Calculated properties

amorphous InGaZnO4 of low density (4.75 g/cm³), O atom (bonded to 1 Ga and 3 Zn at 1.84 to 2.16 Å), defect-free, quenched sample 1 / r2SCAN with semicore states (remark: such values missed their lab check; a learned potential made the glass) / quadrupole coupling C_Q of ¹⁷O 3.24 MHz